LDA run on Hf₄Ru₃Co (space group Pmmm, No. 47), (001) plane strained biaxially by -0.5% finished: density of electronic states g(E) within roughly 0.2 eV on either side of the Fermi level = 0.599 states/eV per atom, largest single-site spin moment (m_max) = 0.000 μB
PBEsol run on VTiAs₂ (space group Pmc2₁, No. 26) finished: density of electronic states g(E) within roughly 0.2 eV on either side of the Fermi level = 0.754 states/eV per atom, polycrystalline shear modulus in the Voigt-Reuss-Hill approximation = 84.33 GPa, Hill-averaged Young's modulus = 208.4 GPa, Poisson's ratio (Hill) = 0.236, polycrystalline longitudinal sound velocity = 6.103 km s⁻¹, transverse wave speed cT in a polycrystalline solid = 3.589 km s⁻¹
LDA run on MgGe₂ (space group I4/mmm, No. 139) finished: calculated bandgap = 0.0 eV
PET-OMAD-S (machine-learned potential) run on Hg₄Zn₃Te₇ (space group R3m, No. 160), R3m atomic arrangement with 29% mixed pairs finished: heat of formation = -0.2 eV atom⁻¹
r2SCAN run on Zr₂AuAl₃ (space group R-3m, No. 166) finished: reflectivity at 589 nm = 50.85 %, real part of the complex refractive index at 589 nm = 3.389, imaginary refractive index (589 nm) = 2.884, real part of the complex refractive index at 193 nm = 1.390, imaginary refractive index (193 nm) = 2.756
MACE-MPA-0 (machine-learned potential) run on Hf₂TaVCr₈ (space group P-4m2, No. 115) finished: single-crystal elastic constant C44 = 71.85 GPa, Poisson's ratio (Hill) = 0.346, polycrystalline longitudinal sound velocity = 5.152 km s⁻¹, transverse wave speed cT in a polycrystalline solid = 2.502 km s⁻¹, elastic-constant Debye temperature TD = 345.6 K
HSE06 run on Ir₂CoPdSi₂ (space group P3m1, No. 156), (0001) plane strained biaxially by -2% finished: density of electronic states g(E) within roughly 0.4 eV on either side of the Fermi level = 0.279 states/eV per atom, spin polarization near the Fermi level = -10.59 %, largest single-site spin moment (m_max) = 2.225 μB
PBEsol run on Nb₅Mo₃ (space group P4/mmm, No. 123) (remark: doubtful: two programs disagree under PBEsol) finished: real part of the complex refractive index at 589 nm = 3.311, imaginary refractive index (589 nm) = 3.632
HSE06 run on FeSi₅ (space group I4/mcm, No. 140) finished: heat of formation = 0.3 eV atom⁻¹
HSE06 run on In3S4 (space group P-43m) finished: heat of formation = -0.5 eV atom⁻¹
LDA run on ilmenite-type zinc metagermanate finished: electron band mass = 0.24 m_e
TASK run on Co₂PtNi₃ (space group P3m1, No. 156), (0001) plane strained biaxially by -1.2% finished: magnetic moment per atom = 1.1 Bohr magnetons per atom
PBEsol run on Pt3Mn4 (space group R3), at 15 GPa (remark: not the ground state; doubtful: the cells may be in different spin or electronic states, so their differences needn't come from the stated change) finished: lattice parameter a = 6.779 Å, c-axis lattice parameter = 6.305 Å, density = 15.98 g/cc, average nearest-neighbor distance = 2.437 Å, min. Pt–1NN distance = 2.499 Å, longest Pt bond length in the first coordination shell = 2.720 Å
PBEsol run on Sr₂As₂O₂Se₃ (space group C2/m, No. 12) (remark: doubtful) finished: electron band mass = 0.29 m_e
PBEsol run on Co3Pt2Si5 (space group P4/mmm) finished: volume per atom = 12 Å³/atom
r2SCAN run on Na₄GaCl₅ (space group C2/m, No. 12) finished: hole eff. mass (directional harmonic avg.) = 2.256 m_e